First-principles data

According to PBEsol ΔSCF on r2SCAN+rVV10 geometries, a surface Ti atom (bonded to 8 Si, and to Cl of the adsorbate; 0.1 Å above the adsorbate-free surface's top heavy atom; one of 2 alike) beside reacted SiH2Cl2 (split into SiH2 (on Si and Ti) and 2 × Cl (on Ti)) on bare C54-TiSi2(001) (coverage 0.64 per nm²) (remark: its lab check passed, but had no case like this; the thin slab distorts; the surface is metastable, as it has a lower form; other products may be lower) has a Ti 2p3/2 relative binding energy (substrate line set to zero) of 0.81 eV.
According to PBEsol ΔSCF on r2SCAN+rVV10 geometries, a surface Ti atom (bonded to 5 N, and to Cl of the adsorbate; 0.1 Å below the adsorbate-free surface's top heavy atom; one of 2 alike) beside the adsorbed product of the step HfCl3* → HfCl2* + Cl* (earlier: HfCl4 dissociates at its bond to Cl) on clean TiN(100) (adsorption density 0.86 nm⁻²) (remark: its lab check passed, but had no case like this; the product may have lower forms) has a Ti 2p3/2 relative binding energy (substrate line set to zero) of 0.04 eV.